Calculated properties

Compound; Symmetry; Case; Method; Remark; ΔE_sub [eV]
ordered Hf0.2Ti0.8N; R-3m; substitutional Zr impurity at the Hf site, 1-in-4 replacement; PET-OMAD-S (machine-learned potential); -; 0.04
AlCu intermetallic; P-6m2; substitutional Li impurity at the Cu site, 1-in-18 replacement; optB88-vdW; doubtful: it includes the strain energy of another functional's geometry; -0.22
W4S5Te3; P3m1; Ta substituting for W (site 4 of 4), 1 in 12; PBE+D3(BJ); -; -1.30
cristobalite-type BPO4; I-4; Sn substituting for P, 1 in 5; DFT-r2SCAN; doubtful; 6.61
ordered Ge1.5Si1.5N4; P-6; substitutional B impurity at the Si site, 1-in-6 replacement; DFT (LDA); -; 2.90
Hf2ZrC3 (hafnium zirconium carbide); P-3m1; substitutional Ti impurity at the Zr site, 1-in-4 replacement; SevenNet-l3i5 (machine-learned potential); -; 0.27
wurtzite aluminum nitride; -; substitutional C impurity at the N site, 1-in-24 replacement; MACE-MPA-0+D3(BJ) (machine-learned potential); -; 3.74
ordered MoS0.25Se1.75; Pm; substitutional Sb impurity at the Se site (site 5 of 7), 1-in-14 replacement; DFT (LDA); doubtful: it includes the strain energy of another functional's geometry; 1.99
InAlPSb; P3m1; substitutional Cd impurity at the In site, 1-in-9 replacement; DFT-r2SCAN; -; 0.14
MgZnGe2O6; R3; H substituting for O (3-fold site), 1 in 24; SevenNet-l3i5+D3(BJ) (machine-learned potential); -; 4.55
Ga2O3; Ia-3; F substituting for O, 1 in 24; DFT-PBE; doubtful; 0.45
HfNbC2 (hafnium niobium carbide); R-3m; substitutional Ti impurity at the Nb site, 1-in-7 replacement; AM05; doubtful: it includes the strain energy of another functional's geometry; -0.52
LiSbSe2; -; substitutional Bi impurity at the Se site (6-fold site) in a sheet, 1-in-16 replacement; PBE+D3(BJ); doubtful: it includes the strain energy of another functional's geometry; 2.13
FeB-type titanium monosilicide; Pnma; substitutional Sb impurity at the Si site, 1-in-16 replacement; PET-OMAD-S (machine-learned potential); -; 1.88
Li2SrHfGe2 (lithium strontium hafnium germanide); P-62m; substitutional Bi impurity at the Ge site (next to 6 Li), 1-in-12 replacement; revTPSS; doubtful: it includes the strain energy of another functional's geometry; -0.21
Hf5C3N2; C2/m; substitutional S impurity at the C site (site 1 of 2), 1-in-9 replacement; DFT-r2SCAN; -; 0.12
NaPt3B (sodium platinum boride); P6/mmm; substitutional Ga impurity at the Pt site, 1-in-18 replacement; r2SCAN+D3(BJ)-ATM; doubtful: it includes the strain energy of another functional's geometry; 0.26
NbSiC2; P6_3mc; substitutional Sc impurity at the Nb site, 1-in-8 replacement; DFT (LDA); -; -0.67
ScLuAl2O6 (scandium lutetium aluminum oxide); P-3m1; substitutional F impurity at the O site (site 1 of 3), 1-in-18 replacement; SevenNet-0 (machine-learned potential); -; 0.76
molybdenum ditelluride (MoTe2); -; substitutional Bi impurity at the Te site in a sheet, 1-in-24 replacement; DFT-PBE; doubtful: it includes the strain energy of another functional's geometry; 1.48
ScAlO3; R32; In substituting for Al, 1 in 8; DFT-PBE; -; 3.77
Al4P3Sb; R3m; Ge substituting for Al (site 4 of 4), 1 in 16; DFT-r2SCAN; -; 2.10
HfTaS3Se; P3m1; Nb substituting for Hf, 1 in 4; PBE+D3(BJ); -; 1.75
ordered Sn0.125Ge0.75Si0.125; P3m1; substitutional Sb impurity at the Sn site, 1-in-4 replacement; r2SCAN+rVV10; doubtful: it includes the strain energy of another functional's geometry; 0.58